formula & space group & method & crystal density [g/cm3] & average nearest-neighbor distance [Å] & cell parameter a [Å] & c-axis lattice parameter [Å] & average nearest-neighbor distance at the 14-coordinate Hf site [Å] \\
\hline
Hf-Mn compound Hf$_4$Mn & I4/m & DFT (r2SCAN) & 12.97 & 2.715 & 7.806 & 3.230 & 3.179 \\